## AsB₂Sb (No. 115)
DFT-HSE06 results
remark: doubtful: it includes the strain energy of another functional's geometry
energy of mixing from BSb and BAs in the F-43m structure: 70.70 meV/atom